Calculations on BaRuPb₂O₆ (R3̄, No. 148) with SevenNet-l3i5 (machine-learned potential) (remark: without LO-TO splitting) yield a highest Γ-point phonon frequency of 594 cm-1.